DFT results

In₂Al₂NAs₃ (#156) by r2SCAN => formation energy -0.30 eV atom⁻¹
Sr₂AuO₂Br (#166), at the lattice parameters of Ba₂AuO₂Br by r2SCAN => εs 12.5
SiSe₂F₅ (#12), under +2.25% shear between [100] and [010] by r2SCAN+D3(BJ) => calculated electronic band gap 0.00 eV
Cu₂HgGeSe₂Te₂ (#42) by r2SCAN => V/N 25.9 A^3/atom